Task: estimate the DD-PBE0 on HSE06 geometries result for a cobalt interstitial next to germanium on a lattice site (Co_{i}–Ge_{Si}) in diamond cubic silicon (Fd-3m) (charge +1, spin 1, about C2v symmetry, nucleus: Si with 3 Si at 2.35 to 2.39 Å, 1 Ge at 2.43 Å and 1 Co at 2.44 Å, 2.44 Å from the atom with the most spin, mean of 2 alike).
Answer: ∫(ρ↑ − ρ↓) dV over the atom's Voronoi cell 0.042 electrons